First-principles data

Formula, Symmetry, System, Functional, Remark, Result
cinnabar (HgS), P3₂21, S-site Sb, "r2SCAN+rVV10, against HSE06's band edges", -, donor ionization energy ΔED from the conduction band edge 1.38 eV; acceptor ionization energy ΔEA from the valence band edge 1.10 eV; depth of the defect's deepest level from the nearer band edge 1.10 eV; defect-related photoluminescence (PL) peak energy 0.74 eV; classical carrier capture barrier ΔEb 0.38 eV
MgCdSi₂P₄, I4̄, Si-site B, "r2SCAN, against HSE06's band edges", -, donor ionization energy ΔED from the conduction band edge 1.55 eV; depth of the defect's deepest level from the nearer band edge 0.56 eV; acceptor ionization energy ΔEA from the valence band edge 0.56 eV; classical carrier capture barrier ΔEb 4.14 eV; acceptor PL peak energy 1.53 eV
Ba₂Cu₂S₃, C2/m, native Cu interstitial, "r2SCAN+rVV10, against HSE06's band edges", -, donor ionization energy ΔED from the conduction band edge 0.37 eV; acceptor ionization energy ΔEA from the valence band edge 1.14 eV; depth of the defect's deepest level from the nearer band edge 0.37 eV
PbHfS₃, Pnma, Hf-site Ga, "r2SCAN, against HSE06's band edges", relaxed again to a volume 9% larger than its try's, donor ionization energy ΔED from the conduction band edge 1.56 eV; depth of the defect's deepest level from the nearer band edge 0.60 eV; gallium acceptor depth relative to the valence band edge 0.60 eV